{"compound": "reaction HCOOH* → HCOO* + H* on Ir(211) precovered with 1.6 hfac per nm²", "system": "1.82 nm² cell, hfac: hexafluoroacetylacetonate", "method": "harmonic transition-state theory on r2SCAN+rVV10//rev-vdW-DF2", "remark": "the same calculation in rev-vdW-DF2 missed its lab check on clean surfaces' barriers; any barrier to entering the layer is left out", "log10 of the reaction probability per collision from the gas (300 °C, if the layer doesn't block it)": 0.0}